rSCAN predicts that RbKNaSb (P6₃mc, No. 186) has a mean electron mass of 0.15 electron masses.
MACE-MPA-0 (machine-learned potential) gives MgAlIn₂ (I4̄m2, No. 119) (ε_biax = +1.5% in the (001) plane) a volume of 23.2 Å³ per atom.
PET-OMAD-S (machine-learned potential) predicts that Sr₄SnAs (Cmcm, No. 63) has a volume of 34.4 Å³ per atom.
SevenNet-l3i5 (machine-learned potential) gives La₄Ga₄SeS (C2/m, No. 12) a volume of 25.9 Å³ per atom.
DFT-HSE06 predicts that Ca₃MgAg₂ (P4/mmm, No. 123) has a calculated band gap of 0.00 eV.
vdW-DF3-opt1 gives InSnSb (P3m1) a density of states within about 0.4 eV of the Fermi level of 0.389 states/eV per atom.
r2SCAN+SOC predicts that Ta₂PtCu₃ (R3̄m, No. 166) has an energy of formation of -0.09 eV per atom.
r2SCAN+SOC gives In₅Ge (Cmmm, No. 65) a density of states within about 0.2 eV of the Fermi level of 0.455 states/eV per atom.
DFT-HSE06 gives KTaF6 (R-3m) (on the lattice of TlTaF6) a calculated smallest direct gap of 8.507 eV.
BLYP predicts that ScO₂ (C2/m, No. 12) (uniaxial [100] strain of -1.5%) has a lowest optical phonon at the zone centre (negative if imaginary) of 180.0 cm⁻¹.
PET-MAD-S 1.6 (machine-learned potential) predicts that W3NbGeSi7 (P4mm) has an energy of formation of -0.30 eV per atom.
vdW-DF3-opt1 gives LiYS₂ (P4/mmm, No. 123) a calculated smallest direct gap of 0.362 eV.
DFT (LDA) predicts that ordered AlP₀.₅Sb₀.₅ (R3m, No. 160) (ε_biax = -1.2% in the (0001) plane) has a volume of 23.6 Å³ per atom.
DFT-r2SCAN gives TaMo₅ (P2/m, No. 10) (uniaxial [100] strain of -2%) a density of states within about 0.2 eV of the Fermi level of 0.473 states/eV per atom, an energy relative to the unstrained cell of 5.847 meV/atom and a uniaxial stress, positive in tension of -5.939 GPa.
MACE-MPA-0 (machine-learned potential) gives BaMgAu₂Si₂ (P3̄m1, No. 164) an energy of formation of -0.50 eV per atom.
DFT (LDA) predicts that MgCdZn₂S₄ (I4̄2m, No. 121) (+1.5% [110] uniaxial strain, lateral dimensions fixed) has a calculated band gap of 1.76 eV.